r2SCAN+rVV10 predicts that the band of the O-H stretch of hydrogen-bonded OH bonded to Si (the lower in wavenumber of 2 such; one mode per cell) at the reacting site before the step O-Hf(C5H5)(NMe2)2* → O-HfH(C5H5)(NMe2)* + MeN=CH2 (earlier: HfCp(NMe2)3 binds at O-H and loses NMe2 as HNMe2) on SiO2(101) (α-cristobalite, 4.9 single silanols/nm²) (1.6 nm² surface cell) has an avg. bond length (stretching bonds) of 1.023 Å, a Cartesian spring constant between the bonded atoms along the internuclear axis of 25.3 eV/Å² and a length of the H···N hydrogen bond of 1.65 Å.
DFT (PBEsol) gives the band of the Si-H stretch of SiH bonded to Cl and two Si (one mode per cell) at the reacting site before the step Cl* + H* → HCl(g) (with both atoms from the first of two neighbouring top atoms that aren't dimerised (SiH-Cl and SiH-H); each site atom also has an outer H) on Si(001)-2×1 with all other surface sites capped by H (2.4 nm² surface cell) an avg. bond length (stretching bonds) of 1.511 Å.